Crystal	Space group	Method	Result
monoclinic AgCrP₂Se₆	No. 15	r2SCAN+rVV10	formation enthalpy -0.35 eV atom⁻¹
cubic V₇Pt	No. 229	r²SCAN	K_0 219 GPa
orthorhombic Na₃Ca₂TaO₆	No. 70	HSE	calculated VBM–CBM gap 5.96 eV
tetragonal CuHg₂GaSe₄	No. 121	derived from HSE06, and from the study of doping limits (r2SCAN+rVV10, against HSE06's band edges)	energy difference between the n-type and p-type doping limits 0.54 eV